DFT results

Formula & System & Method & Remark & Mean bond distance between the hydrogen atom and its first neighbours [angstrom] & Smallest first-neighbour distance around hydrogen [angstrom] & Largest first-shell H–neighbor separation [angstrom] & H offset from the regular lattice position [angstrom] & Average distance from the original host atom to its nearest neighbors before substitution [angstrom] \\
\hline
anatase TiO$_{2}$ (I41/amd) doped with H on 0.781% of the O sites (4.6×10²⁰ cm⁻³) & periodic array of neutral dopants, at the undoped r2SCAN lattice, site symmetry mm2 & r2SCAN & not checked against measurements & 2.041 & 2.016 & 2.090 & 0.01 & 1.951 \\